DFT results

Crystal & Space group & Functional & Result \\
\hline
Ba3CrZr2O9 & C2/m, #12 & r2SCAN+U & root-mean-square displacement of barium atoms along a at 298 K 0.075 Å; √⟨u_b²⟩ of Ba at 298 K 0.075 Å; r.m.s. amplitude of thermal vibration of Ba along the c-axis at T = 298 K 0.076 Å; root-mean-square displacement of chromium atoms along a at 298 K 0.056 Å; √⟨u_b²⟩ of Cr at 298 K 0.058 Å; r.m.s. amplitude of thermal vibration of Cr along the c-axis at T = 298 K 0.058 Å \\
Gd4Al4O11 & Pm, #6 & r2SCAN & root-mean-square displacement of oxygen atoms along a at 298 K 0.068 Å; √⟨u_b²⟩ of O at 298 K 0.072 Å; r.m.s. amplitude of thermal vibration of O along the c-axis at T = 298 K 0.070 Å \\
Sm2MgIrO6 & P21/c & r2SCAN & root-mean-square displacement of samarium atoms along a at 298 K 0.071 Å; √⟨u_b²⟩ of Sm at 298 K 0.065 Å; r.m.s. amplitude of thermal vibration of Sm along the c-axis at T = 298 K 0.071 Å; root-mean-square displacement of magnesium atoms along a at 298 K 0.070 Å; √⟨u_b²⟩ of Mg at 298 K 0.069 Å; r.m.s. amplitude of thermal vibration of Mg along the c-axis at T = 298 K 0.068 Å \\
Mg5CdO6 & C2/m, #12 & r2SCAN & root-mean-square displacement of oxygen atoms along a at 298 K 0.068 Å; √⟨u_b²⟩ of O at 298 K 0.068 Å; r.m.s. amplitude of thermal vibration of O along the c-axis at T = 298 K 0.068 Å \\
Bi2NiGaO6 & R3, #146 & r2SCAN+U & r.m.s. amplitude of thermal vibration of Bi along the c-axis at T = 298 K 0.074 Å; u_rms,⊥c(Bi, 298 K) 0.074 Å; r.m.s. amplitude of thermal vibration of Ni along the c-axis at T = 298 K 0.073 Å; u_rms,⊥c(Ni, 298 K) 0.069 Å; r.m.s. amplitude of thermal vibration of Ga along the c-axis at T = 298 K 0.075 Å; u_rms,⊥c(Ga, 298 K) 0.067 Å \\
LiAlH4 & I41/a, #88 & r2SCAN+rVV10 & r.m.s. amplitude of thermal vibration of Li along the c-axis at T = 298 K 0.221 Å; u_rms,⊥c(Li, 298 K) 0.166 Å; r.m.s. amplitude of thermal vibration of Al along the c-axis at T = 298 K 0.144 Å; u_rms,⊥c(Al, 298 K) 0.113 Å; r.m.s. amplitude of thermal vibration of H along the c-axis at T = 298 K 0.176 Å; u_rms,⊥c(H, 298 K) 0.172 Å \\
La2Co2O5 & Pnma, #62 & r2SCAN+U & root-mean-square displacement of oxygen atoms along a at 298 K 0.119 Å; √⟨u_b²⟩ of O at 298 K 0.101 Å; r.m.s. amplitude of thermal vibration of O along the c-axis at T = 298 K 0.102 Å \\
Ag6SnF12 & R-3, #148 & r2SCAN & r.m.s. amplitude of thermal vibration of Ag along the c-axis at T = 298 K 0.134 Å; u_rms,⊥c(Ag, 298 K) 0.145 Å; r.m.s. amplitude of thermal vibration of Sn along the c-axis at T = 298 K 0.108 Å; u_rms,⊥c(Sn, 298 K) 0.115 Å; r.m.s. amplitude of thermal vibration of F along the c-axis at T = 298 K 0.180 Å; u_rms,⊥c(F, 298 K) 0.179 Å \\